DFT results

## clean (110) surface of RuAl, Cl atom (in ClGe; bonded to Ge) of reacted GeCl4 (split into ClGe (on Ru) and 3 × Cl (on Al and Ru)), coverage 1.00 per nm²
r²SCAN+rVV10 results
remark: other products may be lower
d(Cl–Ge): 2.15 Å
Δz above the uppermost heavy atom of the adsorbate-free surface: 4.0 Å

## pristine Ir(111), Cl atom (in Cl3Ge; bonded to Ge, and to Ir of the surface; one of 2 alike) of reacted GeCl4 (split into Cl3Ge (on Ir) and Cl (on Ir)), coverage 0.98 per nm²
r²SCAN+rVV10 results
remark: other products may be lower
d(Cl–Ge): 2.29 Å
Cl–Ir bond length to the surface: 2.53 Å
Δz above the uppermost heavy atom of the adsorbate-free surface: 2.6 Å